Simulation summary

Task: estimate the r2SCAN+rVV10 result for one H2 molecule on free-standing monolayer 1H-WS2 with a vacancy of one W and three of its S neighbours (cut from the upper face) (dissociated and chemically bound to the sheet) (remark: the defect has reconstructed, with an atom moved to another site; one such state, which may not be the lowest).
Answer: height of its centre of mass above the sheet's mid-plane 0.56 Å, lateral distance of its centre of mass from the defect's centre 1.76 Å, Bader charge of the molecule's atoms together -0.67 e, shortest distance from the molecule's H to the sheet's W 1.87 Å, H-H distance between the molecule's formerly bonded atoms 2.256 Å and largest displacement of an atom of the sheet 0.41 Å

Task: estimate the r2SCAN+rVV10 result for one H2 molecule on free-standing monolayer 1H-MoTe2 with one Te vacancy in the upper face (dissociated and chemisorbed) (remark: one such state, which may not be the lowest).
Answer: height of its centre of mass above the sheet's mid-plane 1.00 Å, lateral distance of its centre of mass from the defect's centre 0.28 Å, Bader charge of the molecule's atoms together -0.70 e, shortest distance from the molecule's H to the sheet's Mo 1.79 Å, H-H distance between the molecule's formerly bonded atoms 1.864 Å and largest displacement of an atom of the sheet 0.23 Å